DFT results

compound  symmetry  case  functional  smallest Christoffel matrix eigenvalue ρv² over all directions at 15% tensile strain [GPa]  smallest Christoffel matrix eigenvalue ρv² over all directions at 20% tensile strain [GPa]
Mo  Im-3m  in tension along [111], other stresses relaxed  r2SCAN  64.5  45.1